Computed values

We ran DD-PBE0 on HSE06 geometries on a nearest-neighbor Mg_Ti–N_O pair in anatase TiO2 (No. 141) (charge 0, spin 1/2, about Cs symmetry, nucleus: Ti with 5 O at 1.77 to 2.06 Å and 1 N at 2.02 Å, 2.02 Å from the atom with the most spin) and found that its isotropic hyperfine parameter a for ⁴⁷Ti is 3.37 MHz, its ⁴⁷Ti anisotropic hyperfine coupling b (A∥ = a + 2b) is 0.41 MHz and its Voronoi spin population of the atom is 0.004 electrons.
When the Ru_Al defect in alpha-Al2O3 (charge +2, spin 3/2, about C3 symmetry, nucleus: O with 1 Ru at 1.89 Å and 3 Al at 1.91 to 2.06 Å, 1.89 Å from the atom with the most spin, mean of 3 alike) is calculated with HSE06, the local p-channel spin population (PAW-sphere projection) is 0.139 electrons.
We ran r²SCAN on r²SCAN+rVV10 geometries on a freestanding ZrO2 membrane with (111) faces and 5 cation layers, derived from the polar oIII polymorph (Pca2_1) (polar axis [001], F-substituted surfaces, 4 O per 46 Å² on each face exchanged for 2 F apiece) (remark: not checked against measurements) and found that its E_vac(P+ face) − E_vac(P− face) is -0.38 eV.
When Ir(acac) adsorbed on Ir(100) (acac: acetylacetonate) is calculated with rev-vdW-DF2, the net adsorbate charge (Bader partitioning of the electron density) is -0.43 e, the change in work function due to adsorption of one adsorbate per 1.19 nm² is -0.70 eV and the upper end of the adsorbate's harmonic vibrational spectrum is 3053 cm^-1.